Q: What does HSE give for Si hopping along O-Si⁴⁺-O at a Si(110)/SiO2 interface, model A (around 8: Si-O-Si 129° and 153°) at +1.1% strain?
A: The E_f (relative to the atom in c-Si) is 3.67 eV and the total-energy change for the migration step is -0.119 eV.